* ordered In0.5Al0.5S (C2/c): HSE theoretical least direct gap 2.35 eV, theoretical band gap with spin-orbit coupling 2.28 eV, density 3.29 g/cm³, energy above competing phases 49 meV/atom
* BaO (P63/mmc): HSE theoretical least direct gap 4.10 eV, theoretical band gap with spin-orbit coupling 3.82 eV; vs experimental value: BaO (NaCl type, Fm-3m): smallest direct gap 3.98 eV (single crystal, 2 K, direct gap at X point); BaO (rocksalt, Fm-3m): band gap 4.0 eV
* CdCu2O4 (I4_1/a): HSE theoretical least direct gap 1.76 eV
* TiInSc7Mg2Te14Se2 (R3m): HSE theoretical least direct gap 0.60 eV
* BiAsS3 (P2_1/c): HSE theoretical least direct gap 2.37 eV, theoretical band gap with spin-orbit coupling 1.82 eV
* Hf3O8Te (P-3): HSE theoretical least direct gap 6.06 eV
* Mg2Te3O8 (C2/c): HSE theoretical least direct gap 4.86 eV, theoretical band gap with spin-orbit coupling 4.76 eV
* AlSb (P6_3mc): HSE theoretical least direct gap 1.81 eV, theoretical band gap with spin-orbit coupling 1.50 eV; vs experimental value: AlSb (F-43m): smallest direct gap 2.22 eV (300 K, optical); AlSb (phase not stated): band gap 1.6 eV (indirect, conduction minimum at X)